Crystal  Symmetry  Theory  Result
La₃Ru₄Ge₄  No. 139  r2SCAN meta-GGA  volume 20.6 Å3/atom
BiAs₃O₆  No. 18  r2SCAN+rVV10  calculated band gap 2.55 eV
Cd₃(BO₃)₂  No. 2  r2SCAN meta-GGA  D_calc 5.61 g/cm³; decomposition energy ΔE_d (compound minus competing phases) -6 meV per atom; cohesive energy 4.88 eV atom⁻¹
Y7Te8I5  P1  r2SCAN+rVV10  enthalpy of formation -1.63 eV atom⁻¹
KIrTe₃  No. 11  r2SCAN+rVV10  magnetic moment per atom 0.00 μB/atom
Cu2HgGeTeS3  Cm  r2SCAN meta-GGA  shear modulus 26 GPa; E 69 GPa
MgZrCo₄  No. 216  r2SCAN meta-GGA  enthalpy of formation -0.15 eV atom⁻¹
NaBa₃Cu₃P₃  No. 160  r2SCAN+rVV10  E_exf per unit area 28.2 meV/Å^2; exfoliation energy without dispersion correction 19.7 meV/Å^2